At the r2SCAN level, niobium incorporated on the nickel sublattice (Nb(Ni)) in NiO (#166) (substitution level 1/26) (remark: doubtful: the cell isn't fully relaxed) shows a net spin magnetic moment per cell of 0.275 μB and a maximum atom-resolved spin moment of 1.592 μB.

At the vdW-DF2 level, Co substituting for Zn (6-fold site) in Zn2TiO4 (P4322) (1 in 8) shows a net spin magnetic moment per cell of 3 μB and a maximum atom-resolved spin moment of 2.511 μB.

At the PBEsol level, a neutral N vacancy (site 2 of 8) in Sc3InAl4N8 (Pm) (48-atom cell) shows a net spin magnetic moment per cell of 1 μB and a maximum atom-resolved spin moment of 0.099 μB.

According to r2SCAN+rVV10, titanium incorporated on the iron sublattice (Ti(Fe)) in LiFeW2O8 (#15) (substitution level 1/4) (remark: not the ground state) has a net spin magnetic moment per cell of 14 μB and a maximum atom-resolved spin moment of 3.897 μB.

According to N12, thallium incorporated on the lead sublattice (Tl(Pb)) (3-fold site) in Pb3O4 (#135) (substitution level 1/12) has a net spin magnetic moment per cell of 0.999 μB and a maximum atom-resolved spin moment of 0.222 μB.

According to DD-r2SCANH, a neutral zinc vacancy (V(Zn)) (site 1 of 2) in Mg3Cd3Zn2S8 (#81) (cell size N_atoms = 32) has a net spin magnetic moment per cell of 1.998 μB and a maximum atom-resolved spin moment of 0.312 μB.

According to PBEsol, bismuth incorporated on the tellurium sublattice (Bi(Te)) (next to 2 Ba, 1 Ca and 3 Sr) in BaSr2CaTe4 (#10) (substitution level 1/16) (remark: doubtful: the moment doesn't fit the electron count, so bands are partly filled on this k-mesh) has a net spin magnetic moment per cell of 0.656 μB and a maximum atom-resolved spin moment of 0.272 μB.

At the PBEsol level, barium incorporated on the yttrium sublattice (Ba(Y)) in YScO3 (#74) (substitution level 1/6) (remark: doubtful: the moment doesn't fit the electron count, so bands are partly filled on this k-mesh) shows a net spin magnetic moment per cell of 0.787 μB and a maximum atom-resolved spin moment of 0.330 μB.

According to rev-vdW-DF2, bismuth incorporated on the hafnium sublattice (Bi(Hf)) in Sr2HfPtO6 (#12) (substitution level 1/4) has a net spin magnetic moment per cell of 0.919 μB and a maximum atom-resolved spin moment of 0.085 μB.

According to r2SCAN+rVV10, palladium incorporated on the beryllium sublattice (Pd(Be)) in B3 BeTe (substitution level 1/27) (remark: doubtful) has a net spin magnetic moment per cell of 2 μB.

According to HSE06, chlorine incorporated on the selenium sublattice (Cl(Se)) (next to 1 Hf and 2 Ti) in a sheet of HfTi2VSe8 (substitution level 1/16) (remark: doubtful: the cells may be in different spin or electronic states, so their differences needn't come from the stated change) has a net spin magnetic moment per cell of 4 μB and a maximum atom-resolved spin moment of 1.852 μB.

According to r2SCAN+D3(BJ), a neutral Li interstitial in MgZn7S4Se4 (P3m1) (48-atom cell) (remark: doubtful) has a net spin magnetic moment per cell of 0.000 μB and a maximum atom-resolved spin moment of 0.000 μB.